Relaxed structures from a DFT study of the reaction Co(CO)3(NO)* → Co(CO)2(NO)* + CO* on Al/Co-terminated CoAl(110) precovered with 4.4 H per nm²

They can include metastable forms and reference structures, such as a clean host or a free molecule. Learned potentials proposed many of the starting structures, and made any amorphous part.

A slab (Al32Co32H4), relaxed in rev-vdW-DF2 with the first 32 atoms held:
68
Lattice="9.8332 0 0 -3.2777 9.2708 0 0 0 25" pbc="T T F"
Al 0 0 6
Co 2.458 0 6
Al 4.917 0 6
Co 7.375 0 6
Co -0.819 2.318 6
Al 1.639 2.318 6
Co 4.097 2.318 6
Al 6.555 2.318 6
Al -1.639 4.635 6
Co 0.819 4.635 6
Al 3.278 4.635 6
Co 5.736 4.635 6
Co -2.458 6.953 6
Al 0 6.953 6
Co 2.458 6.953 6
Al 4.917 6.953 6
Co 0.819 1.159 8.007
Al 3.278 1.159 8.007
Co 5.736 1.159 8.007
Al 8.194 1.159 8.007
Al 0 3.477 8.007
Co 2.458 3.477 8.007
Al 4.917 3.477 8.007
Co 7.375 3.477 8.007
Co -0.819 5.794 8.007
Al 1.639 5.794 8.007
Co 4.097 5.794 8.007
Al 6.555 5.794 8.007
Al -1.639 8.112 8.007
Co 0.819 8.112 8.007
Al 3.278 8.112 8.007
Co 5.736 8.112 8.007
Al 0 0 10.049
Co 2.453 0.011 10.005
Al 4.917 0 9.997
Co -0.812 2.315 10.005
Al 1.637 2.331 10.001
Co 4.094 2.323 10.005
Al 6.561 2.306 10.016
Al -1.639 4.636 10.014
Co 0.825 4.639 10.006
Al 3.278 4.635 10.016
Co 5.731 4.632 10.005
Co 2.46 6.948 10.005
Al 4.917 6.941 10.001
Al -0.006 6.966 10.016
Co 7.368 6.956 10.004
Co 4.102 9.261 10.005
Co 7.375 3.449 11.937
Co -0.819 5.822 11.937
Co 5.722 1.113 11.966
Co 0.868 1.243 11.976
Co 2.458 3.485 12.006
Co 4.099 5.784 12.007
Co 5.689 8.028 11.977
Co 0.836 8.155 11.965
Al 8.207 1.137 12.144
Al 3.285 1.171 12.081
Al 4.952 3.44 12.12
Al -0.04 3.524 12.122
Al 6.596 5.746 12.122
Al 1.604 5.83 12.121
Al -1.651 8.134 12.144
Al 3.269 8.099 12.085
H 4.844 0.052 12.957
H 1.552 2.43 12.988
H 3.263 4.645 12.958
H 5.016 6.831 12.987
